- AgCu2SiS4 (I-42m, no. 121): HSE06 hybrid DFT N(E) within ~0.2 eV of EF 0.626 states/eV per atom
- Sc2Co3Ga (R-3m), -1% uniaxial strain along [1-100]: DFT (PBEsol) N(E) within ~0.2 eV of EF 1.250 states/eV per atom, E_strained − E_unstrained 0.891 meV per atom, uniaxial stress (+ tensile, − compressive) -2.007 GPa